DFT (PBEsol) run on Zr2HfSiO8 (R-3m) finished: electron effective mass = 1.28 m_e
DFT (PBE) run on Al2LuLaO6 (P4/mmm) finished: electron effective mass = 0.52 m_e
DFT (PBEsol) run on Sn3SiO8 (R-3), +1.6% biaxial strain in the (0001) plane finished: electron effective mass = 0.16 m_e
PBE+D3(BJ) run on Mo2W2S7Se (Pm), -3% uniaxial strain along [010], other dimensions held (remark: doubtful) finished: electron effective mass = 0.55 m_e
r2SCAN meta-GGA run on AuRbSe (Cmcm) finished: electron effective mass = 0.38 m_e
AM05 run on AlNaCs2F6 (Fm-3m) finished: electron effective mass = 0.45 m_e
DFT (PBE) run on Cd2HgS2Se (P3m1), at 2 GPa (remark: doubtful: the gap is so narrow that the bands may be inverted) finished: electron effective mass = 0.04 m_e
DFT (PBE) run on GaSc5N6 (C2/m) finished: electron effective mass = 0.28 m_e
DFT-LDA run on wurtzite CdTe (P6_3mc), +0.5% uniaxial strain along [1-100] finished: electron effective mass = 0.06 m_e [lab value: unstrained CdTe (cubic, F-43m): electron mass 0.096 m_e]
rev-vdW-DF2 run on HfZrCl8 (P2), +1.5% biaxial strain in the (001) plane (remark: doubtful) finished: electron effective mass = 6.69 m_e
r2SCAN meta-GGA run on GaBN2 (R3m), at 10 GPa finished: electron effective mass = 0.43 m_e
DFT-LDA run on AlGaN2 (R3m) finished: electron effective mass = 0.24 m_e